HfNbC₂ (space group Pmmn), (010)-oriented surface, film thickness 9.1 Å by GGA-PBE → density of states within about 0.2 eV of the Fermi energy 0.231 states/eV per atom
Sr₃CrN₃ (space group P6₃/m), (0001)-oriented surface, film thickness 7.8 Å by GGA-PBEsol (remark: doubtful: a reported test of magnetic order or of stability may not show what is said of it) → density of states within about 0.2 eV of the Fermi energy 0.338 states/eV per atom
CoAg (space group P6̄m2), (112̄0)-oriented surface, film thickness 5.3 Å by optB88-vdW → density of states within about 0.2 eV of the Fermi energy 1.009 states/eV per atom, near-EF spin polarization -61.06 %, maximum site-projected spin moment 1.718 Bohr magnetons
SrCd, (110) surface slab, ~11 Å thick by r2SCAN+rVV10 → density of states within about 0.2 eV of the Fermi energy 0.893 states/eV per atom